First-principles data

With HSE06, we obtain for CsRbMg2Cl6 [P-6m2] (remark: doubtful: it includes the strain energy of another functional's geometry) a mixing energy relative to CsMgCl3 and RbMgCl3 in the P63/mmc structure of 1.637 meV atom⁻¹.